DFT results

[HISS] Pt₂Nb in Immm, under uniaxial strain of +2% in the [010] direction: density of states within about 0.2 eV of the Fermi level = 0.386 states/eV per atom, mean Fermi velocity = 8.455 10⁵ m/s, energy relative to the unstrained cell = 4.525 meV/atom, uniaxial stress, positive in tension = 4.921 GPa